DFT results

crystal  space group  system  functional  remark  result
β-Ge3N4  P63/m  +3% biaxial strain in the (11-20) plane, other dimensions held  HSE06  -  nearest-neighbor distance averaged over all atoms 1.862 Å; shortest Ge nearest-neighbour distance 1.855 Å; maximum first-shell bond length around germanium 1.880 Å
Mn2Ir5Rh5  Pmmm  -  PBEsol  -  maximum first-shell bond length around manganese 2.675 Å
SrLa2SnO6  R-3  in the CaLa2SnO6 lattice  LDA  -  electron effective mass 0.60 mₑ
TaNbO5  Pm  pressure: 5 GPa  BLYP  -  V/N 14.1 Å3/atom
Y2FeO4  I4/mmm  -  r²SCAN  -  lattice parameter a 3.732 Å; lattice constant c 12.15 Å; theoretical density 5.841 g/cm^3; nearest-neighbor distance averaged over all atoms 2.026 Å; shortest O nearest-neighbour distance 1.866 Å; maximum first-shell bond length around oxygen 2.241 Å
Cd5Mg3S7Te  Cm  -  r²SCAN  -  hole effective mass m_h* harmonically averaged over directions 0.551 mₑ; median optical excitation energy 6.346 eV
TaNb2Co2Al7  Cm  uniaxially strained by -1.5% along [010]  r²SCAN  -  maximum first-shell bond length around tantalum 2.881 Å; average Poisson strain 0.275 %
Bi2TeO6  Cmce  -  r²SCAN  -  electron effective mass 0.48 mₑ
GaAlBP3  Cm  -  AK13  -  electron effective mass 0.39 mₑ
C6H11NO2  P-1  -  HSE06+BSE  -  binding energy E_bind of the lowest momentum-direct exciton 3.206 eV; refractive index at λ = 589 nm from the Bethe–Salpeter equation 1.696
SrHfO3  P4mm  -  SevenNet-0 (machine-learned potential)  -  energy relative to the Pm-3m phase 0.00 meV per atom
Ba2RhPdSn4  Amm2  (100) in-plane biaxial strain of -1.5%  SevenNet-0 (machine-learned potential)  doubtful: it relaxed to a cell whose proportions differ from the given one's by over 8%  total energy per atom referenced to zero strain 1.499 meV per atom; mean in-plane stress (negative in compression) -0.589 GPa
Hf6RhPb2  P-62m  +2% uniaxial strain along [0001]  r²SCAN  -  calculated E_g 0.00 eV
Mo2Co5Ir  Amm2  -  SevenNet-l3i5 (machine-learned potential)  -  VRH shear modulus G 80.06 GPa; Young's modulus E in the Hill approximation 218.1 GPa; Poisson's ratio (Voigt–Reuss–Hill average) 0.362; v_L (polycrystal) 5.679 km s⁻¹; transverse sound velocity v_t of the polycrystalline aggregate 2.640 km s⁻¹; θ_D from the mean sound velocity 383.8 K
CH4N2Se  P-42_1m  -  r²SCAN+D3(BJ)  -  V/N 13.7 Å3/atom
CuAgGa2S3Te  Cm  -  MACE-MPA-0+D3(BJ) (machine-learned potential)  -  formation energy from the elements -0.46 eV atom⁻¹
sodium orthotantalate  I-42m  -  MACE-MPA-0 (machine-learned potential)  -  formation energy from the elements -2.39 eV atom⁻¹
LiLaNiSi  F-43m  -  r²SCAN  -  hole effective mass m_h* harmonically averaged over directions 0.948 mₑ
LiScTe2  P-3m1  -  PET-MAD-S 1.6 (machine-learned potential)  -  V/N 25.9 Å3/atom
ZrNH  P4_222  -  OFR2  -  V/N 11.0 Å3/atom
ScZrCoZn  P4mm  -  r²SCAN  -  net magnetic moment μ 0.20 μ_B/atom
Pt3Cu3Ga2  Pmmm  in the Ag3Cu3Ga2 lattice  HSE06  -  electronic density of states near the Fermi level (within about 0.2 eV) 0.219 states/eV per atom; VRH shear modulus G 39.08 GPa; Young's modulus E in the Hill approximation 104.5 GPa; Poisson's ratio (Voigt–Reuss–Hill average) 0.337; v_L (polycrystal) 3.539 km s⁻¹; transverse sound velocity v_t of the polycrystalline aggregate 1.756 km s⁻¹
Fe4IrAl5  P4/mmm  (001) in-plane biaxial strain of -1.6%  PET-OMat-S (machine-learned potential)  -  total energy per atom referenced to zero strain 4.736 meV per atom; mean in-plane stress (negative in compression) -4.001 GPa
NiGeO2  P4/nmm  -  LDA  -  V/N 11.5 Å3/atom